First-principles data

1. an O vacancy near the interface of amorphous La2O3 on amorphous SiO2, 1.6 Å into the amorphous SiO2 from interface 1, at a site bonded to 2 Si: HSE06 (remark: one site in one model; a metastable level; the defect moves or rebonds away from this site; a nearby site is lower; a lower state of another sort isn't counted; not converged with the cell's size; this method missed its lab check) ε(+2/+1) − E$_{VBM}$, a-La$_{2}$O$_{3}$ 4.34 eV, separation between the amorphous La$_{2}$O$_{3}$ conduction-band edge and the +2/+1 trap level, E$_{C}$ − E$_{t}$ 0.38 eV, ε(+2/+1) − E$_{VBM}$, a-SiO$_{2}$ 6.38 eV, separation between the amorphous SiO$_{2}$ conduction-band edge and the +2/+1 trap level, E$_{C}$ − E$_{t}$ 1.09 eV